formula, symmetry, method, formation energy [eV/atom]
MnFe4Pt2Ni, Pm, r²SCAN, -0.22
hexagonal HfPdGa, P-62m, GGA-PBEsol, -0.75